Calculated properties

Crystal; Space group; Case; Method; Average distance d_avg from Fe to the 3 nearest atoms [Å]
CoFeC; No. 18; SL with (m, n) = (2, 2); GGA-PBEsol; 1.895